Calculated properties

r2SCAN predicts that Y₅Al₂Bi (I4/mcm, no. 140) has an orbital-resolved DOS at EF for Y 4d (eV⁻¹ per Y atom) of 0.91, an orbital-resolved DOS at EF for Al 3p (eV⁻¹ per Al atom) of 0.29, an orbital-resolved DOS at EF for Bi 6s (eV⁻¹ per Bi atom) of 0.012 and an orbital-resolved DOS at EF for Bi 6p (eV⁻¹ per Bi atom) of 0.058. r2SCAN gives Sm₂Fe₃Si₅ (P4/mnc, no. 128) an orbital-resolved DOS at EF for Sm 5d (eV⁻¹ per Sm atom) of 0.18, an orbital-resolved DOS at EF for Fe 3d (eV⁻¹ per Fe atom) of 0.43 and an orbital-resolved DOS at EF for Si 3p (eV⁻¹ per Si atom) of 0.082.